Calculated properties

[r2SCAN meta-GGA] Y2Pt6Si [C2/m]: (ρλ)_max (worst transport axis) = 23.6 ×10⁻¹⁶ Ω m²